Crystal & System & Theory & Remark & log10(r_net / s⁻¹) per site at 150 °C, competing reactions neglected & log10(r_net / s⁻¹) per site at 250 °C, competing reactions neglected & log10(r_net / s⁻¹) per site at 350 °C, competing reactions neglected \\
\hline
amorphous HfO₂ film surface with an areal OH density of 6.7/nm² & reaction O-H* + ZrCl4 → O-ZrCl3* + HCl at a full inhibitor layer of (dimethylamino)trimethylsilane (bound by SiMe3(NMe2) + H* → SiC3H9* + C2H7N; 2.5 per nm²), at a gas pressure of 10 Pa, in a 1.19 nm² simulation cell & transition-state theory on r2SCAN+rVV10 & not checked against measurements; one patch of a glass that a learned potential made; with estimated vibrations & 1.8 & 1.2 & 0.7 \\